Simulation summary

Crystal  Space group  System  Method  Remark  Density of electronic states g(E) within roughly 0.4 eV on either side of the Fermi level [states/eV per atom]
Pt4GeSi  C2/m  neutral Pt antisite on the Ge site, 24-atom simulation cell  r2SCAN  -  0.366
HfW2TiO8  Cmmm  substitutional N on the O site (next to 1 Hf and 2 W), sublattice concentration 1/16  r2SCAN  doubtful: the average over energy may be far from the value at the Fermi level itself, and can even change the other way  0.367